Mg4SnSb (P4/mmm) by HISS+SOC (remark: doubtful) → density of states within about 0.2 eV of the Fermi level 0.382 states/eV per atom